DFT results

Crystal  Space group  Method  Lightness (L*)  CIELAB a*  Color parameter b*  CIELAB chroma C*
Ga$_3$Nb$_2$Rh  P6$_3$/mmc  r²SCAN  77  0.00  -1  1
Al$_2$CuFe$_2$  R-3m  r²SCAN  79  -4  6  7
Ca$_2$CuGa$_4$Ni$_3$  P-4m2  r²SCAN  83  -3  5  6
Sc3RhO  Cmcm  r²SCAN  72  8  9  12
Al$_3$Ba$_2$Mg$_6$  P-62m  r²SCAN  78  0.00  -6  6
La3BiTe2  Immm  r2SCAN+rVV10  58  2  -5  5
Ni3RuB2  C2/m  r²SCAN  77  3  8  9
CaSc4Ni5  P4/mmm  r²SCAN  68  8  0.00  8
BaRh$_9$Y$_2$  R-3m  r²SCAN  86  0.00  6  6
GaGeY  P3m1  r²SCAN  74  2  -2  2
C$_2$Cr$_4$GeZn  P-6m2  r²SCAN  75  3  2  4
Ni$_3$P$_2$Zr  C2/m  r²SCAN  75  -1  3  3
Y2CuAl  Fm-3m  r²SCAN  74  3  1  3
AgTe  C2/m  r2SCAN+rVV10  65  -1  -8  8
Sb$_8$Se$_{24}$Sn$_5$Tl$_4$  C2/m  r2SCAN+rVV10  72  0.00  -4  4
InNbS2  P-6m2  r²SCAN  71  -4  -10  10
CaCu$_2$Zr  P4/mmm  r²SCAN  75  2  8  8
La$_4$NO$_3$  Cmmm  r²SCAN  81  -1  79  79
ordered Hf$_{0.25}$Zr$_{0.75}$Fe  P4/mmm  r²SCAN  78  0.00  2  2
YCo2Zn5  Immm  r²SCAN  85  0.00  6  6
ordered Hf$_{0.5}$Zr$_{0.5}$Ru  Fm-3m  r²SCAN  76  2  4  4
Al$_5$La$_2$Pt$_4$  Fmmm  r²SCAN  77  -1  6  7
BaGa$_2$Si$_2$Sr$_2$  Immm  r²SCAN  71  -2  0.00  2
AgCu$_5$Pd$_6$  Cmmm  r²SCAN  82  1  6  6
Ag$_5$Ba$_6$Zn  Cmmm  r²SCAN  65  -2  -19  19
Ag$_4$Au$_2$Pd$_3$  C2/m  r²SCAN  81  1  4  4
Zr4InC2S  P-6m2  r²SCAN  74  0.00  5  5
Cu$_4$FePd$_4$  I4/mmm  r²SCAN  85  -1  4  4
Y2RhIr  Fm-3m  r²SCAN  77  5  23  24
Ca2ZnSb  Amm2  r2SCAN+rVV10  73  -3  12  12
As$_2$Mg$_2$Ni  P6$_3$/mmc  r²SCAN  70  2  -2  3
InNb$_6$Se$_5$Te$_3$  P-6  r²SCAN  72  1  1  2